Within SevenNet-l3i5 (machine-learned potential), rhombohedral F6RhSb (space group R-3) (remark: without LO-TO splitting) is found to have a highest phonon wavenumber at q = 0 (without LO–TO splitting) of 490 1/cm. Within SevenNet-0 (machine-learned potential), Rb2LaLuTe4 (space group P2/m) (remark: without LO-TO splitting) is found to have a highest phonon wavenumber at q = 0 (without LO–TO splitting) of 120 1/cm. Within MACE-MPA-0 (machine-learned potential), hexagonal titanium chromium aluminum carbide Ti2Cr2AlC3 (space group P63/mmc) (remark: without LO-TO splitting) is found to have a highest phonon wavenumber at q = 0 (without LO–TO splitting) of 641 1/cm. Within PET-MAD-S 1.6+D3(BJ) (machine-learned potential), monoclinic C28H16N2 (space group C2/c) (external pressure of 3 GPa) (remark: without LO-TO splitting) is found to have a highest phonon wavenumber at q = 0 (without LO–TO splitting) of 3239 1/cm. rhombohedral cadmium magnesium telluride Cd5Mg2Te7 (space group R3m) was studied in MACE-MPA-0 (machine-learned potential) (remark: without LO-TO splitting), where its highest phonon wavenumber at q = 0 (without LO–TO splitting) equals 240 1/cm. hexagonal VRuGa intermetallic (space group P63/mmc) was studied in HSE06 (remark: without LO-TO splitting), where its highest phonon wavenumber at q = 0 (without LO–TO splitting) equals 277 1/cm. PuSi3 (space group Pm-3m) was studied in HISS (remark: not the ground state; doubtful; without LO-TO splitting), where its highest phonon wavenumber at q = 0 (without LO–TO splitting) equals 277 1/cm. trigonal LaO6SbZr (space group P312) was studied in r2SCAN (remark: without LO-TO splitting), where its highest phonon wavenumber at q = 0 (without LO–TO splitting) equals 664 1/cm. Within CHGNet 0.3.0 (machine-learned potential), niccolite (nickel arsenide) (remark: without LO-TO splitting) is found to have a highest phonon wavenumber at q = 0 (without LO–TO splitting) of 194 1/cm. Within PBEsol, rhombohedral yttrium copper oxide YCuO3 (space group R-3c) (remark: without LO-TO splitting) is found to have a highest phonon wavenumber at q = 0 (without LO–TO splitting) of 623 1/cm. monoclinic Fe2Co2Pt4Ni5 intermetallic (space group Cm) was studied in PET-OMat-S (machine-learned potential) (remark: without LO-TO splitting), where its highest phonon wavenumber at q = 0 (without LO–TO splitting) equals 267 1/cm. MgZn3S2Te2 (space group R3m) was studied in PET-MAD-S 1.6 (machine-learned potential) (remark: without LO-TO splitting), where its highest phonon wavenumber at q = 0 (without LO–TO splitting) equals 331 1/cm.